According to r2SCAN+rVV10, YB2(10−11) with a RuAl(110) overlayer has an ideal work of separation (W_sep) of 3.35 J m-2, a metal–substrate work of adhesion Wa (not exceeding 2σ_metal) of 3.35 J m-2, a contact angle of 76 degrees and a metal–substrate distance of 1.92 Å.